Ta16Os16Ir16Zn15Al (I-43m); DFT (r2SCAN); bulk modulus: 279 GPa
Re23Zr4Sc9 (#157); DFT (r2SCAN); bulk modulus: 233 GPa
PmSmMgSiO6 (P21); DFT (r2SCAN); bulk modulus: 176 GPa
CrAlZnSe4 (#74); DFT (r2SCAN); bulk modulus: 77 GPa
In2Se (P-3m1); r2SCAN+rVV10; bulk modulus: 36 GPa
Th2PtN2 (#164); DFT (r2SCAN); bulk modulus: 128 GPa
PdCd (P4/mmm); DFT (r2SCAN); bulk modulus: 129 GPa
Ti3Hf2RbC4O2 (#164); DFT (r2SCAN); bulk modulus: 188 GPa
ScInS3 (Pnma); DFT (r2SCAN); bulk modulus: 30 GPa
Os3Hf2Si (#194); DFT (r2SCAN); bulk modulus: 258 GPa
Ba8Hf8O25 (#47); DFT (r2SCAN); bulk modulus: 169 GPa
Ga8Hg14CuAg8GdS32 (#1); DFT (r2SCAN); bulk modulus: 60 GPa